Computed values

r²SCAN with HSE06 band edges run on kesterite copper magnesium tin selenide, H interstitial (Hᵢ) (remark: further charges may be stable) finished: (+1/-1) CTL above the VBM = 0.94 eV, (+1/-1) CTL below the CBM = 0.03 eV